Computed values

* polar o-Hf0.5Zr0.5O2 with 6.25% of the cations replaced by Sc and 1.56% of the O sites left vacant as compensation, film constrained in plane to the (111) net of the polar phase, biaxially strained by -3%, own lowest-energy orientation, alloy modeled by one Hf15Zr15Sc2O63 SQS: r²SCAN+rVV10 V per cation 32.39 Å³, half the trace of the in-plane stress tensor (tensile positive) -12.9 GPa
* Pca2_1 HfO2:(Y,Ti) with 6.25% Y and 3.12% Ti on the cation sublattice and 1.56% charge-compensating V_O on the O sublattice, zero stress, one Hf29Y2TiO63 SQS supercell, coherent switching, oxygen moving across the cation planes, Pbcm pathway: r²SCAN+rVV10 V/N_cation at the transition state 32.82 Å³, calculated band gap Eg (at the transition state) 3.25 eV
* polar orthorhombic (Pca21) ZrO2 with Y on 6.25% of the cation sites and Nb on 6.25% of the cation sites, (001) film at 0% biaxial strain, one quasi-random Zr28Y2Nb2O64 cell, lowest unconstrained path found for polarization reversal in 32 formula units: r²SCAN+rVV10 V/N_cation at the transition state 34.14 Å³, calculated band gap Eg (at the transition state) 3.80 eV
* cubic rocksalt (B1) AlN with calcium and silicon substituting 8.33% and 8.33% of the cations, respectively, 0 GPa, Al40Ca4Si4N48 quasirandom supercell, single configuration: r²SCAN+rVV10 V per cation 17.24 Å³
* (Zn, Nb)-codoped w-GaN with Zn on 33.3% and Nb on 16.7% of cation sites, zero pressure, single Ga24Zn16Nb8N48 SQS realization, lowest switching path found with all atoms free to move independently, 48 f.u.: r²SCAN+rVV10 V/N_cation at the transition state 24.41 Å³, axial ratio c/a at the transition state 1.609, calculated band gap Eg (at the transition state) 1.42 eV
* Ti-doped t-ZrO2 (P42/nmc, 3.12% Ti on cation sites), 0 GPa, Zr31TiO64 quasirandom supercell, single configuration: r²SCAN+rVV10 V per cation 33.50 Å³
* B-doped layered hexagonal AlN (16.7% of cation sites, layers held flat), lattice-matched in plane to wurtzite (0001), biaxially strained by +2%, one SQS supercell (Al40B8N48): r²SCAN+rVV10 V per cation 18.95 Å³, axial ratio 1.500, half the trace of the in-plane stress tensor (tensile positive) -6.6 GPa
* polar o-ZrO2 with 6.25% of the cations replaced by Y and 1.56% of the O sites left vacant as compensation, (111) film, 0% biaxial strain, one Zr30Y2O63 SQS: r²SCAN+rVV10 V per cation 34.27 Å³, average anion off-centring along the polar direction, relative to the fluorite sites 0.268 Å, half the trace of the in-plane stress tensor (tensile positive) 0.1 GPa